Computed values

Formula, Case, Theory, Remark, Initial-state contribution to the defect-induced Si 2p binding-energy shift of an atom 1.3 Å from the defect's center [eV], Initial-state contribution to the defect-induced Si 2p binding-energy shift of an atom 1.4 Å from the defect's center [eV], Initial-state contribution to the defect-induced O 1s binding-energy shift of an atom 2.2 Å from the defect's center [eV], Initial-state contribution to the defect-induced O 1s binding-energy shift of an atom 2.3 Å from the defect's center [eV], Initial-state contribution to the defect-induced O 1s binding-energy shift of an atom 2.7 Å from the defect's center [eV], "Defect-induced ΔEB(Si 2p) (initial state, one atom 3.1 Å from the defect center, lower of 2 distinct values there) [eV]"
Si(110)–SiO2 interface, "O vacancy (charge 0; 0.2 Å into the amorphous SiO2 from the interface; nearest its centre are Si at 1.3 Å, Si at 1.4 Å and O at 2.2 Å) in a stack", PBEsol on HSE06 geometries, atoms' shifts narrowly missed their lab check; one small model of the interface, 0.06, -0.41, 0.24, 0.15, 0.02, 0.03